First-principles data

Formula  Symmetry  Functional  Remark  Heat of formation [eV/atom]  experimental value
orthorhombic NiAuSn₈  No. 21  LDA  doubtful: it includes the strain energy of another functional's geometry  -0.14  -
Y2PdNi2  P4/mbm  GGA-PBE  -  -0.56  -
monoclinic Y₄Sc₂InGaN₈  No. 6  GGA-PBEsol  doubtful: it includes the strain energy of another functional's geometry  -1.40  -
orthorhombic ZrSSe  No. 74  GGA-PBE  -  -1.44  -
cubic Fe₁₃Ge₃  No. 221  TPSS  doubtful: it includes the strain energy of another functional's geometry  -0.11  -
rhombohedral GeSi₆C₇  No. 160  rev-vdW-DF2  -  0.63  -
LuGaO3  P63/mmc  SevenNet-l3i5 (machine-learned potential)  -  -2.78  -
rhombohedral ordered InP₀.₄As₀.₆  No. 160  GGA-PBEsol  -  -0.19  -
NbAlCoNi  Pmmm  GGA-PBE  -  -0.31  -
orthorhombic GaAlNSb  No. 25  GGA-PBE  -  -0.15  -
tetragonal FePt₂Pd  No. 123  LDA  not the ground state; doubtful: it includes the strain energy of another functional's geometry  -0.12  -
tetragonal Sn₄ZnTe₅  No. 139  GGA-PBEsol  -  -0.23  -
calcite (CaCO₃)  -  MACE-MPA-0 (machine-learned potential)  -  -2.46  formation enthalpy -1206.9 kJ/mol (298 K)
tetragonal Li₄AsI  No. 139  LDA  -  -0.70  -
orthorhombic CrGe₂Se₃  No. 71  SevenNet-l3i5 (machine-learned potential)  -  -0.21  -
orthorhombic Si₃Ge₂Sn  No. 44  PET-OMAD-S (machine-learned potential)  -  0.07  -
tetragonal MnCo₂Pd  No. 99  PET-OMat-S (machine-learned potential)  -  0.00  -
tetragonal RuCu₂Co₂  No. 139  r²SCAN+rVV10  doubtful: it includes the strain energy of another functional's geometry  0.22  -
Mn2CoPd  P-6m2  GGA-PBE  not the ground state  0.13  -
rhombohedral PbCaF₄  No. 166  PW91  doubtful: it includes the strain energy of another functional's geometry  -3.21  -
hexagonal ZrHfInC  No. 187  PET-OMat-S (machine-learned potential)  -  -0.74  -
tetragonal KInF₄  No. 119  GGA-PBE  -  -2.49  -
alpha-ZrSi  Pnma  GGA-PBEsol  -  -1.03  formation enthalpy -37 kcal/mol (FeB type, 298 K)
Na2HCl  R-3m  GGA-PBE  -  -0.97  -